compound & symmetry & theory & computed minimum direct band gap [eV] \\
\hline
Rb₂TcOF₄ & P4/mmm & r2SCAN & 1.80 \\